Computed values

We ran r2SCANh on Na3Bi2O6 (P2/c) and found that its enthalpy of formation is -1.3 eV per atom.

We ran DFT-r2SCAN on Ga2SiO5 (Pnma) and found that its enthalpy of formation is -2.4 eV per atom.

We ran DFT-r2SCAN on Ag3TaTe4 (Pm) and found that its enthalpy of formation is 0.0 eV per atom.

When SiN (Cmc2_1) is calculated with DFT-HSE06, the enthalpy of formation is -0.9 eV per atom.